DFT results

## MoP (space group P-6m2), (11-20) top surface, current along [0001], single crystal with fully diffuse surfaces
r2SCAN + a Boltzmann size-effect model results
remark: not checked against measurements; its bulk resistivity comes from a calculation that missed its lab check
line resistivity at 295 K (5 nm CD, aspect ratio 1): 21.9 micro-ohm cm
line resistivity at 295 K (10 nm CD, aspect ratio 1): 15.2 micro-ohm cm
line resistivity at 295 K (20 nm CD, aspect ratio 1): 11.9 micro-ohm cm

## reaction Al(CH3)2Cl(g) + SiH3N(CH3)2(g) → Al(N(CH3)2)(CH3)2(g) + SiH3Cl(g) (ligand exchange)
ωB97M-V//ωB97X-D3(BJ) results
remark: not checked against measurements
enthalpy of reaction at 298 K: 34.0 kJ/mol
Gibbs free energy change for the reaction at 100 °C and 1 bar: 43.5 kJ/mol
Gibbs free energy change for the reaction at 200 °C and 1 bar: 46.1 kJ/mol
Gibbs free energy change for the reaction at 300 °C and 1 bar: 48.6 kJ/mol
Gibbs free energy change for the reaction at 400 °C and 1 bar: 51.1 kJ/mol

## dissociation of H from adsorbed SiHOC(CH3)(CHC(CH3)(O)), leaving SiOC(CH3)(CHC(CH3)(O))* with H* also adsorbed, at Rh(211)
RPBE//rev-vdW-DF2 results
remark: a bond is so stretched that an adsorbate may be little more than its pieces
activation barrier relative to the adsorbed reactant: 0.00 eV

## a-Ta2O5 (4.7 OH/nm²), etch step *Ta + *OH + HF(g) → *Ta-F + H2O(g) (HF turning OH into H2O), at a site with one Ta that starts bonded to O at 1.88, O at 1.93, O at 1.98, O at 2.01, O at 2.02 and O at 2.14 Å, 1.27 nm² cell
r2SCAN+rVV10 results
remark: not checked against measurements; one patch of a glass that a learned potential made; the surface is metastable, as it has a lower form
ΔE_ads prior to reaction (< 0 when bound): -0.92 eV
E_rxn (non-interacting products minus non-interacting reactants): 0.41 eV
energy of the separated products relative to the separated reactants for the best site found: -0.57 eV
ΔE (separated reactants → adsorbed products): -0.91 eV